{"formula": "reactant complex of the gas-phase ligand exchange Ir(Me-amd)(CO)2 + AlCl3 → IrCl(CO)2 + Al(Me-amd)Cl2", "case": "singlet; Me-amd: N,N'-dimethylacetamidinate", "xc": "r2SCAN-D4//ωB97X-D3(BJ)", "remark": "not checked against measurements", "relative enthalpy at 298 K (vs. separated reactants) [kJ/mol]": -149.8}
{"formula": "the reactant complex of the gas-phase ligand exchange Cu(hfac)(vtms) + BH3 → CuH(vtms) + BH2OC(CF3)(CHC(CF3)(O))", "case": "singlet; hfac: hexafluoroacetylacetonate, vtms: vinyltrimethylsilane, SiC5H12", "xc": "PW6B95-D3(BJ)//ωB97X-D3(BJ)", "remark": "not checked against measurements", "relative enthalpy at 298 K (vs. separated reactants) [kJ/mol]": -50.6}
{"formula": "reactant complex of the gas-phase protolysis SiF(CH3)2(N(CH3)2) + HF → SiF2(CH3)(N(CH3)2) + CH4", "case": "singlet spin state", "xc": "PW6B95-D3(BJ)//ωB97X-D3(BJ)", "remark": "not checked against measurements", "relative enthalpy at 298 K (vs. separated reactants) [kJ/mol]": -38.4}
{"formula": "reactant complex of the gas-phase abstraction Ir(EtCp)(CO)2 + CH3 → Ir(cyclo[C(CHCH3)CHCHCHCH])(CO)2 + CH4", "case": "in the doublet electronic state", "xc": "PW6B95-D3(BJ)//ωB97X-D3(BJ)", "remark": "not checked against measurements", "relative enthalpy at 298 K (vs. separated reactants) [kJ/mol]": -5.2}
{"formula": "entrance complex for the SnCl + GeH₃Cl abstraction channel of the gas-phase SnCl₂ + GeH₃ reaction", "case": "in the doublet electronic state", "xc": "r2SCAN-D4//ωB97X-D3(BJ)", "remark": "not checked against measurements", "relative enthalpy at 298 K (vs. separated reactants) [kJ/mol]": -82.3}
{"formula": "post-reactive complex in the gas-phase reaction of NiClI with HI to give NiI₂ and HCl", "case": "triplet spin state", "xc": "ωB97M-V//ωB97X-D3(BJ)", "remark": "not checked against measurements", "relative enthalpy at 298 K (vs. separated reactants) [kJ/mol]": -50.0}
{"formula": "initial complex formed between CoH(PF₃)₃ and NH₃ in the gas phase before the oxidative-addition step that yields CoH₂(NH₂)(PF₃)₃", "case": "singlet spin state", "xc": "PBE0-D3(BJ)//ωB97X-D3(BJ)", "remark": "not checked against measurements", "relative enthalpy at 298 K (vs. separated reactants) [kJ/mol]": -136.9}
{"formula": "entrance-channel complex of the gas-phase W(OH)₂Br₃ + H₂O → W(OH)₃Br₂ + HBr protolysis", "case": "in the doublet electronic state", "xc": "r2SCAN-D4//ωB97X-D3(BJ)", "remark": "not checked against measurements; strong spin-orbit coupling is left out", "relative enthalpy at 298 K (vs. separated reactants) [kJ/mol]": -71.9}